Computed values

Formula, Space group, Case, Theory, Result
tetragonal Ag6Ba2As5, "I4/mmm, tetragonal", "neutral As vacancy defect (Vac_As) (site 1 of 3), 26 atoms per supercell, pure elements as reference", DFT-PBEsol, ΔEf 1.2 eV
AlB2-type yttrium diboride, -, -, DFT-PBEsol, DOS within ~0.4 eV of EF 0.357 states/eV per atom
orthorhombic GaAl3Li2Sc4, "Amm2, orthorhombic", -, WC, DOS within ~0.4 eV of EF 0.773 states/eV per atom
gupeiite (triiron silicide), -, "Pd at the Fe position (Pd_Fe) (next to 8 Fe), with 8.33% palladium", DFT-PBEsol, "lattice parameter a 5.583 Å; doped-site bond distance d_avg, averaged over the 8 nearest neighbours 2.461 Å; relative change in mean atomic volume 3.002 %"